First-principles data

| Formula | Symmetry | Functional | Volume [Å³ per atom] |
|---|---|---|---|
| Al$_2$TlKO$_4$ | P222$_1$, #17 | r2SCAN | 15 |
| Pb2IBrF2 | P4mm | r²SCAN+rVV10 | 24 |
| Cs$_2$Te | P4/nmm, #129 | PBE | 56 |
| Ti$_3$Ca$_2$O$_8$ | C2/m, #12 | r2SCAN | 12 |